DFT results

1. bond-breaking step HCOOH* → COOH* + hydrogen adatom on iridium (211) with a preadsorbed CO density of 9.1 nm⁻², slab cell with a surface area of 1.09 nm²: rev-vdW-DF2 (remark: not checked against measurements) reaction energy (each species adsorbed separately) -0.42 eV
2. the reaction AlH(N(CH3)2)* → AlH* + N(CH3)2* on Al/Cu-terminated η2-CuAl(001) (axes b < c < a): RPBE//rev-vdW-DF2 (remark: this method puts whole depositions too far uphill) reaction energy (each species adsorbed separately) 0.29 eV
3. reaction CuCl* → Cu* + Cl* on Al-terminated θ-CuAl2(001) precovered with 6.2 C2H5 per nm², slab cell with a surface area of 1.46 nm²: rev-vdW-DF2 (remark: this method puts whole depositions too far uphill; the surface itself rearranges; the layer rearranges into a lower form than its reference; an adsorbed atom has sunk below the surface; the layer has a lower arrangement that the search missed) reaction energy (each species adsorbed separately) -0.65 eV
4. SiH2OCH(CH3)2(ads) → CH3CH(CH3)O(ads) + SiH2(ads) on C54-TiSi2(131), Si/Ti-terminated, Miller indices referred to axes a < b < c: optB88-vdW//rev-vdW-DF2 (remark: not checked against measurements) reaction energy (each species adsorbed separately) -0.35 eV
5. bond-breaking step HCHO* → HCO* + hydrogen adatom on rhodium (111) with a preadsorbed CH2CHCH2 density of 3.0 nm⁻², slab cell with a surface area of 1.01 nm²: optB88-vdW//rev-vdW-DF2 (remark: not checked against measurements) reaction energy (each species adsorbed separately) -0.47 eV
6. α-cristobalite SiO2(101) with a single-silanol density of 4.9 × 10^14 cm⁻², etch step (*O)2SiF2 + HF(g) + NH3(g) → (*O)SiF3 + *OH + NH3(g) (HF breaking the Si-O back bond, with NH3 as the proton's relay; once the site has reacted with 1 HF), 1.63 nm² slab cell: HSE06-D3(BJ)//r2SCAN+rVV10 (remark: not checked against measurements) reaction energy (from the separated reactants to the separated products) -0.28 eV, reaction energy (from the separated reactants to the separated products, at the best site found) -0.39 eV, reaction energy (from the separated reactants to the adsorbed products, before desorption) -1.03 eV, desorption energy of the gaseous product 0.75 eV
7. step Mo(CO)4* → Mo(CO)3* + CO* on the tetragonal polymorph of MoSi2, (110) facet, Mo/Si-terminated: optB88-vdW//rev-vdW-DF2 (remark: this method puts whole depositions too far uphill; a ligand is bound by another atom than usual) reaction energy (each species adsorbed separately) -0.07 eV
8. dissociation of adsorbed Si3H8 into adsorbed SiH3SiHSiH3 and adsorbed H on Ni-terminated δ-Ni2Si(100), axes ordered b < a < c, at a CO precoverage of 5.7 nm⁻², slab cell with a surface area of 1.05 nm²: RPBE//rev-vdW-DF2 (remark: not checked against measurements; the layer rearranges into a higher form than its reference, and a lower one may exist; it may split as it lands; an adsorbate has partly split) reaction energy (each species adsorbed separately) 0.08 eV
9. monoclinic HfO2(-111) bearing 2.3 terminal OH and 2.3 bridging OH per nm² (hydroxylated), reaction O-H* + SiMeCl3 → O-SiMeCl2* + HCl (first ligand exchange), A_cell = 1.31 nm²: RPBE//r2SCAN+rVV10 (remark: not checked against measurements) reaction energy (from the separated reactants to the separated products) -0.12 eV, reaction energy (from the separated reactants to the separated products, at the best site found) -0.05 eV, reaction energy (from the separated reactants to the adsorbed products, before desorption) -0.07 eV, desorption energy of the gaseous product -0.05 eV
10. SiH3Cl* → SiH2Cl* + H* on I-precovered, Si-terminated TaSi2(10-12) (6.5 I/nm²), slab cell with a surface area of 1.53 nm²: r2SCAN+rVV10//rev-vdW-DF2 (remark: not checked against measurements; the surface itself rearranges; an adsorbed state may be short-lived; the search may have missed a lower arrangement of the layer) reaction energy (each species adsorbed separately) 1.00 eV
11. α-AlF3(01-12) at its fivefold site, ligand transfer F* + TiCl4 → Cl* + TiFCl3, which hands Cl to a top Al atom (originally bonded to 5 F; already with 1 Cl in place of as many F), 1.92 nm² cell: rev-vdW-DF2//r2SCAN+rVV10 (remark: not checked against measurements; other bonds change too; the ligand ends on another atom) reaction energy (from the separated reactants to the separated products) 0.13 eV
12. H elimination from adsorbed Si3H8 to adsorbed SiH3SiH2SiH2 on Si-terminated PtSi(011) (lattice axes b < a < c) carrying 6.3 Cl/nm², slab cell with a surface area of 1.58 nm²: r2SCAN+rVV10//rev-vdW-DF2 (remark: not checked against measurements; the surface itself rearranges) reaction energy (each species adsorbed separately) 0.06 eV
13. reaction WOF4* + Si* → WOF3* + SiF* on Si-terminated tetragonal WSi2(112) precovered with 12.9 O per nm², slab cell with a surface area of 1.24 nm²: RPBE//rev-vdW-DF2 (remark: this method puts whole depositions too far uphill; the surface itself rearranges; it may split as it lands; the layer rearranges into a higher form than its reference, and a lower one may exist; may include a further rebuilding of the surface) reaction energy (each species adsorbed separately) 0.84 eV
14. biaxially strained (+1.5%) clean Si(001)-(2×1), reaction In (adatom) + Si (top layer) → In (top layer) + Si (adatom) (an adatom's exchange into the top layer), in-plane supercell area 2.44 nm²: RPBE//r2SCAN+rVV10 (remark: not checked against measurements; its electronic state is in doubt) reaction energy 0.89 eV
15. elementary step Ni(CH2CHCH2)2* → Ni(CH2CHCH2)* + CH2CHCH2* over (Ni,Si)-terminated NiSi(010) indexed with b < a < c: rev-vdW-DF2 (remark: this method puts whole depositions too far uphill) reaction energy (each species adsorbed separately) -1.11 eV
16. reaction CH3CH2OH* → CH2CH2OH* + H* on Ru(0001) precovered with 1.3 COD per nm², 1.59 nm² cell, cod: 1,5-cyclooctadiene: rev-vdW-DF2 (remark: not checked against measurements) reaction energy (each species adsorbed separately) -0.17 eV
17. β-Si3N4(0001) with 6.0 NH2 and 6.0 NH per nm², reaction N-H* + N-Ga(NH2)2* → (N)2Ga(NH2)* + NH3 (condensation; following N-H* + GaMe3 → N-GaMe2* + CH4 and then N-GaMe2* + NH3 → N-GaMe(NH2)* + CH4 and then N-GaMe(NH2)* + NH3 → N-Ga(NH2)2* + CH4; the grafted Ga is bonded to one N and one NH2 of the surface), 1.50 nm² cell: HSE06-D3(BJ)//r2SCAN+rVV10 (remark: not checked against measurements) reaction energy (to the separated products) 0.98 eV, reaction energy (to the separated products, at the best site found) 0.43 eV, reaction energy (to the adsorbed products, before desorption) 0.12 eV, desorption energy of the gaseous product 0.86 eV
18. five-coordinate site of ScF3(100), ligand transfer F* + AlCl(CH3)2 → Cl* + AlF(CH3)2, which hands Cl to a top Sc atom (originally bonded to 5 F; already with 2 Cl in place of as many F), 1.62 nm² slab cell: rev-vdW-DF2//r2SCAN+rVV10 (remark: not checked against measurements; other bonds change too) reaction energy (from the separated reactants to the separated products) -0.24 eV, reaction energy (from the separated reactants to the adsorbed products, before desorption) -1.25 eV, desorption energy of the gaseous product 1.01 eV
19. dissociation step *CH3OH → *CH3 + *OH on Br/Mo(321) with 6.3 Br atoms per nm² already on the surface, slab cell with a surface area of 1.11 nm²: r2SCAN+rVV10//rev-vdW-DF2 (remark: not checked against measurements) reaction energy (each species adsorbed separately) -1.64 eV
20. vitreous WO3, reaction W-O + H2O → W-OH + H-O of one molecule with one W-O bond, at one typical W–O bond of length 1.69 Å, with 5 O on the attacked W and 1 W on the leaving O: PBE0-D3(BJ) on r2SCAN+rVV10 geometries (remark: the same calculation in r2SCAN+rVV10 missed its lab check on reaction energies; a learned potential made the glass; its cells are open ones, with large voids; the search is unsure in glasses with a metal; the attacked bond doesn't fully break) reaction energy (from the free gas and the empty glass, negative if favourable) 0.04 eV
21. elementary step RuO3* → RuO2* + O* at the Al/Ru-terminated (110) surface of RuAl: r2SCAN+rVV10//rev-vdW-DF2 (remark: this method puts whole depositions too far uphill; the slab's lower magnetic state isn't used) reaction energy (each species adsorbed separately) -0.92 eV
22. NiCl2* dissociation to NiCl* + Cl* on the Al/Ni termination of NiAl(110), Cl-precovered at 7.5 nm⁻², slab cell with a surface area of 0.94 nm²: RPBE//rev-vdW-DF2 (remark: this method puts whole depositions too far uphill; an adsorbed state may be short-lived) reaction energy (each species adsorbed separately) -1.01 eV
23. SiF2N(CH3)2* dissociation to SiFN(CH3)2* + F* over Si-terminated HfSi(210) (lattice constants b < c < a): rev-vdW-DF2 (remark: not checked against measurements) reaction energy (each species adsorbed separately) -0.20 eV
24. reaction ScCp2Cl* → ScCp2* + Cl* on Sc/Si-terminated ScSi(010) (axes c < a < b): r2SCAN+rVV10//rev-vdW-DF2 (remark: this method puts whole depositions too far uphill) reaction energy (each species adsorbed separately) -0.07 eV